DFT results

According to DFT (r2SCAN), a sheet of ZrSnS2TeSe (remark: doubtful) has an electron work function of 5.9 eV.